Q: What does RPBE//r²SCAN+rVV10 give for the reaction Zn-O-H* + SiCl4 → Zn-O-SiCl3* + HCl (next cycle's ligand exchange; following O-H* + ZnMe2 → O-ZnMe* + CH4 and then O-ZnMe* + H2O → O-Zn(OH)* + CH4; the grafted Zn is bonded to one O and one OH of the surface) on α-cristobalite SiO2(101) with a single-silanol density of 4.9 nm⁻² (lateral cell size 1.63 nm²) (remark: r2SCAN+rVV10 missed its lab check on barriers; a higher saddle may lie on the way; other bonds change too)?
A: The E_a from an intermediate is 1.11 eV, the energy of the transition state with respect to the infinitely separated reactants is 0.53 eV and the activation energy of the back reaction from an intermediate is 1.01 eV.

Q: What does rev-vdW-DF2//r²SCAN+rVV10 give for the etch step (*Si)2(*SiF)SnF + HF(g) → (*Si)2SnF2 + *SiHF (HF breaking the Sn-Si dimer bond; Sn in place of the reacting Si atom) on F-terminated Si(100)-(2×1) (one F per dimer atom) (1.18 nm² slab model) (remark: r2SCAN+rVV10 missed its lab check on barriers)?
A: The reaction barrier measured from the adsorbed initial state is 1.36 eV.

Task: estimate the HSE06-D3(BJ)//r²SCAN+rVV10 result for the reaction N-H* + [Cu(iPr-amd)]2 → N-Cu2(iPr-amd)* + HiPr-amd (first ligand exchange; iPr-amd = N,N'-diisopropylacetamidinato) on β-Si3N4(0001) with 6.0 NH2 and 6.0 NH per nm² (1.50 nm² cell) (remark: r2SCAN+rVV10 missed its lab check on barriers; crowded by its periodic images).
Answer: ΔE‡ relative to the adsorbed reactants 0.87 eV, energy of the transition state with respect to the infinitely separated reactants -0.58 eV and ΔE‡_rev (adsorbed products → TS) 0.24 eV

Q: What does HSE06-D3(BJ)//r²SCAN+rVV10 give for the etch step (*Ge)3GeBr + H(g) → (*Ge)2GeHBr + *Ge• (H• breaking the Ge-Ge back bond) on Ge(111), with one Br on each top Ge atom (1.25 nm² cell) (remark: this method missed its lab check on barriers; a lower path may exist; for an etchant aimed at that atom, though a free one may go elsewhere; semilocal DFT tends to lower or remove radicals' barriers; the saddle may be that of another motion)?
A: The reaction barrier measured from the adsorbed initial state is 0.28 eV, the E_TS (relative to separated reactants) is 0.25 eV and the overall activation energy (maximum energy increase from any state to any subsequent state) is 0.28 eV.

Q: What does HSE06-D3(BJ)//r²SCAN+rVV10 give for the reaction O-H* + Ge2H6 → O-GeH3* + GeH4 (first ligand exchange; GeH3 = germyl) on hydroxylated monoclinic HfO2(-111) surface bearing 2.3 terminal OH and 2.3 bridging OH per nm² (lateral cell size 1.31 nm²) (remark: r2SCAN+rVV10 missed its lab check on barriers)?
A: The ΔE‡ relative to the adsorbed reactants is 1.17 eV, the energy of the transition state with respect to the infinitely separated reactants is 0.30 eV, the ΔE‡_rev (adsorbed products → TS) is 0.92 eV and the effective activation barrier E_eff (maximum height of any state above any preceding state, desorption included) is 1.17 eV.

Q: What does rev-vdW-DF2//r²SCAN+rVV10 give for the etch step (*GeH)(*Si)2Si(OH) + HF(g) + H2O(g) → (*Si)2SiF(OH) + *GeH2 + H2O(g) (HF breaking the Si-Ge dimer bond, with H2O as the proton's relay) on Si0.5Ge0.5(100), with OH on each dimer's Si and H on its Ge, on alternate sides of the row (at the Si that starts bonded to O at 1.66, Si at 2.35, Si at 2.36 and Ge at 2.47 Å, whose 2.47 Å bond breaks, 1.22 nm² cell) (remark: r2SCAN+rVV10 missed its lab check on barriers; one random arrangement of the alloy)?
A: The reaction barrier measured from the adsorbed initial state is 0.77 eV, the E_TS (relative to separated reactants) is -0.44 eV, the ΔE‡_rev (adsorbed products → TS) is 1.23 eV and the ΔE_overall (maximum of later-state minus earlier-state energy, incl. desorption) is 0.77 eV.